Calculated properties

MgBeTe2 (space group Pna2_1, No. 33); HSE06 hybrid DFT; calculated band gap 3.24 eV
MoTe2 (space group Pmn21); HSE06 hybrid DFT; calculated band gap 0.00 eV; vs expt.: MoTe2 (2H, P63/mmc): band gap = 1.0 eV (bulk, indirect)
Ba6ZrO8 (space group Fm-3m); HSE06 hybrid DFT; calculated band gap 4.00 eV
La2GeTe (space group R-3m, No. 166); HSE06 hybrid DFT; calculated band gap 0.00 eV
ZnGe(BO3)2 (space group R-3, No. 148); DD-r2SCANH with spin-orbit coupling; calculated band gap 7.71 eV
AlVO4 (space group P2/c); DD-RSH-CAM; calculated band gap 3.54 eV
K4MgP14 (space group C2/c, No. 15); HSE06 hybrid DFT; calculated band gap 2.81 eV
CoCrO3 (space group R-3, No. 148); HSE06 hybrid DFT; calculated band gap 3.83 eV
GeSeS (space group Pmmn, No. 59); HSE06 with spin-orbit coupling; calculated band gap 1.04 eV
BaCaSn (space group Pnma, No. 62); HSE06 hybrid DFT; calculated band gap 0.63 eV
Ba4Rh6O19 (space group I23); r2SCAN meta-GGA; calculated band gap 0.00 eV
CaMg2(CO3)3 (space group Cc, No. 9); DD-r2SCANH; calculated band gap 9.69 eV